Computed values

Within r2SCAN+rVV10, W2SnPbO8 (space group C2, no. 5) is found to have an energy of formation of -2.05 eV per atom.